Computed values

formula, symmetry, functional, result
AlGa7As4Sb4, #6, r2SCAN meta-GGA, mixing enthalpy with respect to R3m Ga2AsSb and R3m Al2AsSb -4.346 meV per atom
TiMoAl4, C2/m, GGA-PBEsol, formation enthalpy -0.32 eV atom⁻¹